DFT results

At the r²SCAN+rVV10 level, triclinic TlCeSiS4 (space group P-1) shows a largest spin magnetic moment in an atom-centered sphere of 0.99 μ_B.